A surface O atom (bonded to O and 5 La; 3.5 Å below the adsorbate-free surface's top heavy atom) beside reacted F2 (split into 2 × F (on La)) on hydroxylated hexagonal La2O3(0001), with 10.0 OH per nm² (coverage 0.83 per nm²) was studied in r2SCAN ΔSCF on r2SCAN+rVV10 geometries (remark: its lab check passed, but had no case like this; one of several forms of this termination; the surface is metastable, as it has a lower form; the substrate's O line converged slowly; other products may be lower), where its initial-state part of the O 1s shift (relative to the substrate's own line) equals 2.65 eV. Within r2SCAN+rVV10, one Ar atom in amorphous phase of La2Si2O7 (at one cell's bottleneck, in a ring of 2 La, 4 Si and 6 O atoms, centred 1.58 Å from the nearest atom of the undisturbed glass, closest contact Ar to Si 2.64 Å) (remark: a learned potential made the glass; bonds of the glass change; one of the path's saddles is unconfirmed, so the barrier may be too low) is found to have a length of the hop over the barrier of 4.7 Å, a largest net move of an atom of the glass in the hop over the barrier of 1.7 Å, a barrier of that single hop from its shallower side (at coarser settings) of 0.17 eV and a barrier of that single hop from its deeper side (at coarser settings) of 3.05 eV. Within rev-vdW-DF2, the reaction Ni(dmap)2* → Ni(dmap)* + dmap* on Ni/Si-terminated NiSi(010) (axes b < a < c) (dmap: 1-dimethylamino-2-propoxide) (remark: this method missed its lab check) is found to have an activation barrier from the adsorbed reactant of 0.04 eV and an energy of the transition state relative to the gas-phase reactant of -3.63 eV. A C_Al-Ca_Al pair in corundum (Al2O3) (in its lowest form at each charge) was studied in r2SCAN (remark: not checked against measurements), where its transition level above valence band (0/-1) equals 4.36 eV, its pressure coefficient of the transition level's height above the valence band (0/-1) equals 8 meV/GPa and its pressure coefficient of the transition level's depth below the conduction band (0/-1) equals 42 meV/GPa. the balanced reaction Pt(PF3)4(g) + 4 H2O2(g) ⟶ Pt(s) + 4 H2O(g) + 4 POF3(g) was studied in RPBE//rev-vdW-DF2 (remark: this method missed its lab check, putting depositions too far uphill), where its electronic reaction energy equals -13.32 eV, its reaction free energy with each gas at 1 bar (200 °C) equals -15.24 eV, its reaction free energy with each gas at 1 bar (300 °C) equals -15.61 eV and its reaction free energy with each gas at 1 bar (400 °C) equals -15.96 eV. Within HSE06, a Mn_Ga-V_Ga pair in GaN (charge +1, spin 2, about C1 symmetry, nucleus: Ga with 4 N at 1.93 to 1.94 Å, 4.53 Å from the atom with the most spin) (remark: a state with opposed spins is lower; the ground state is unsure; the isotropic part lacks core polarization) is found to have an isotropic ⁶⁹Ga hyperfine coupling a of -25.6 MHz and an axial ⁶⁹Ga hyperfine coupling b (A∥ = a + 2b) of -0.29 MHz. The band of the C-H stretch of CH bonded to two C and Ru (4 modes per cell) at the reacting site after the step C5H5* → C5H4* + H* (earlier: Cp is adsorbed alone) on bare Ru(0001) surface (1.0 nm² cell) was studied in r2SCAN+rVV10 (remark: the product may have lower forms), where its mean length of the stretching bonds equals 1.085 Å and its Cartesian force constant between the bond's two atoms (along the bond) equals 32.6 eV/Å². Within HSE06 ΔSCF on r2SCAN+rVV10 geometries, a C atom (in C3H9OSi; bonded to 3 H and Si; one of 3 alike) of reacted SiMe3(OH) (split into C3H9OSi (on Zr) and H (on O)) on bare monoclinic-phase ZrO2 (-111) substrate (coverage 0.75 per nm²) (remark: its lab check passed, but had no case like this; other products may be lower) is found to have a core-level C 1s binding energy (from the vacuum level of the adsorbate-free surface, calibrated to one measured line) of 289.20 eV. Within DD-r2SCAN, a Zr_Sc-V_O pair in cubic Sc2O3 (space group Ia-3) (in its lowest form at each charge) (remark: not checked against measurements) is found to have a transition level above valence band (0/-1) of 5.97 eV, a pressure coefficient of the transition level's height above the valence band (0/-1) of 13 meV/GPa and a pressure coefficient of the transition level's depth below the conduction band (0/-1) of -4 meV/GPa. Within rev-vdW-DF2 with spin-orbit coupling, a 6-layer stack of BN in Ab Ca Ab Bc Ab Bc stacking (sites lettered from the bottom, anions in capitals) (remark: not checked against measurements) is found to have a mean electrostatic potential at layer 2's atoms minus layer 1's (from the bottom) of -103.0 mV, a mean electrostatic potential at layer 3's atoms minus layer 2's (from the bottom) of 138.0 mV, a mean electrostatic potential at layer 4's atoms minus layer 3's (from the bottom) of 136.0 mV, a mean electrostatic potential at layer 5's atoms minus layer 4's (from the bottom) of -132.1 mV and a mean electrostatic potential at layer 6's atoms minus layer 5's (from the bottom) of 102.9 mV. The reaction O-SiH2(NEt2)* + O → O-SiH2(NEtCHMe)* + OH (hydrogen abstraction by a radical; following O-H* + SiH2(NEt2)2 → O-SiH2(NEt2)* + HNEt2; the grafted Si is bonded to one O of the surface) on OH-terminated α-cristobalite SiO2(101) with 4.9 OH nm⁻² as single silanols (1.63 nm² cell) was studied in r2SCAN+rVV10, where its calculated gap of the thin slab with its surface states (before the step) equals 5.18 eV and its calculated gap of the thin slab with its surface states (after the step, with any gaseous product gone) equals 1.96 eV. Within harmonic transition-state theory on optB88-vdW//rev-vdW-DF2, dissociation of adsorbed AlClI2 into AlI2* and Cl* on Al-terminated Ni2Al3(10-11) (remark: the same calculation in rev-vdW-DF2 missed its lab check on barriers) is found to have a log10 of the forward rate constant in s⁻¹ (200 °C) of 8.3, a log10 of the forward rate constant in s⁻¹ (300 °C) of 9.1, a log10 of the forward rate constant in s⁻¹ (400 °C) of 9.7, a log10 of the backward rate constant in s⁻¹ (300 °C, per site at unit coverages) of 9.7 and a log10 of the reaction probability per collision from the gas (300 °C) of 0.0.